Calculated properties

a-InGaZnO4 at a low density of 5.24 g/cm³, O atom (neighbours Ga at 1.79 Å (which has 4 O), Ga at 1.87 Å (5 O), Zn at 1.91 Å (4 O)), non-defective cell, melt-quench realization 3, spectrum broadened by 1 eV, photon energies calibrated using the experimental ZnO peak by r²SCAN with half a core hole (remark: not checked against measurements; a learned potential made the glass) → O K-edge absorption cross section at the 1st of 2 peaks 0.98 Mb, O K-edge XAS peak cross-section (peak 2 of 2) 1.37 Mb